{"compound": "WCr2Si6 (tungsten chromium silicide)", "space_group": "C222", "system": "+2% biaxial strain in the (001) plane", "method": "PBEsol", "lattice constant a [Å]": 4.562, "lattice constant b [Å]": 7.853, "lattice constant c [Å]": 6.339, "density [g/cm³]": 6.673, "mean distance to the nearest neighbour [Å]": 2.459, "shortest distance from W to its first shell of neighbours [Å]": 2.542}